rhombohedral CoCuSi$_{4}$ (space group R$\bar{3}$m) | PBE | formation energy -0.2 eV per atom
rutile GeO$_{2}$, (101) face, film 4.8 angstroms in thickness | PBEsol | electron affinity 4.9 eV
rhombohedral ordered Mg$_{0.5}$Cd$_{0.25}$Zn$_{0.25}$S (space group R$\bar{3}$m), (11$\bar{2}$0) face, film 7.4 angstroms in thickness | PBEsol | ionization energy 5.3 eV
monoclinic Ag$_{2}$CO$_{3}$ (space group P2$_{1}$/m), (001) face, film 14.8 angstroms in thickness | r2SCAN | ionization energy 6.5 eV
monoclinic ordered Hf$_{0.5}$Ti$_{0.5}$O$_{2}$ (space group Cm), $\mathrm{N_{O}}$ (next to 1 Hf and 2 Ti), 6.25% N substitution | PBE | computed widest gap near the Fermi level 1.744 eV | computed gap between filled and empty levels 0.696 eV; vs observed: Hf0.5Ti0.5O2 (orthorhombic, Pbcn): optical gap = 3.42 eV (film, annealed, indirect allowed transition, XPS Hf:Ti 0.38:0.62, optical absorption)
Al$_{2}$Ga$_{4}$Se$_{3}$S$_{3}$, ultrathin sheet | PBE | mean distance to the nearest neighbour 2.386 Å | height between the outermost atoms 5.005 Å | lattice constant a 3.721 Å | lattice constant b 19.29 Å | mean distance from Ga to its 4 nearest neighbours 2.450 Å | mean distance from Al to its 4 nearest neighbours 2.446 Å
PtPdSi (space group I-4m2), Au substituting for Pd, 1 in 8 | PBEsol | substitution energy 1.4 eV
rhombohedral Na$_{2}$PNbS$_{6}$ (space group R3) | HSE06@PBE | computed band gap 1.4 eV